Simulation summary

Compound  Symmetry  Case  Theory  Remark  Result
Ca2CuO2Cl  R-3m  -  r2SCAN  -  calculated band gap Eg 3.17 eV
CsPt2Zn(0001)  P63/mmc  -  PBE  -  E_surf 0.29 J/m^2
KNaLu2O4  R-3m  -  r2SCAN  -  magnetization M 0.00 μB/atom
crystal of CuScO2 with magnesium doping of 10^19.6 per cm³, thermally annealed at 450 °C following 580 °C growth at anion share 1 and copper share 1 under hydrogen at 10^−1 bar  -  -  Ours   (r²SCAN)  hydrogen from H2 or its compound with the anion, whichever gives it the lower chemical potential  EA − EV 0.256 eV
MOS structure with MoC gate, 1.8 nm HfO2 dielectric and 0.7 nm SiO2 interlayer (1 Al in the capping plane, 2 N in the O plane)  -  -  PBEsol interface lineup with HSE06 oxide band edges  -  effective metal work function 4.26 eV
lithium aluminate  P-3m1  -  HSE06  -  calculated band gap Eg 8.15 eV
potassium trichloride  Pnnm  -  r²SCAN+rVV10  -  magnetization M 0.00 μB/atom
Al3InAs4 (thickness 0.6 um, dopant conc. 2E+15 cm-3)  -  -  VASP (mBJ)  an upper limit  log₁₀ tunnelling current density at breakdown -20 A/cm²
cubic perovskite KCaH3  -  -  HSE06  -  calculated smallest valence-to-conduction band separation at the same k-point 4.51 eV
B-doped Si (10^18.5 cm⁻³) grown at 1200 °C  -  -  HSE (25% exact exchange in Si, 33% in Ge) defect energies with mass action  in holes, at the solubility limit  log₁₀(doping limit/cm⁻³) 19.68
Li2La3Rh7(01-18)  R-3m  -  r2SCAN  -  E_surf 1.33 J/m^2
LiBaPt(10-12)  P63/mmc  -  PBE  -  E_surf 0.49 J/m^2
CsCl-type MgPd(211)  Pm-3m  -  PBE  -  E_surf 1.23 J/m^2
Th2COSe  P3m1  -  HSE06  -  calculated band gap Eg 1.90 eV
MoS2: monolayer MoS2 with 1 Mo and 3 Si added, structure bb6c09  -  -  Ours   (PBEsol)  -  energy change from the start -0.45 eV
Ca3Ni7B2  R-3m  (0001) surface  PET-MAD  -  MLIP transition-state energy for N2 dissociation on MLIP-relaxed structures -0.32 eV; E_ads(N2, molecular) (MLIP energies and geometries) -1.64 eV; MLIP energy of adjacent coadsorbed N2 fragments (MLIP-relaxed structures) -0.52 eV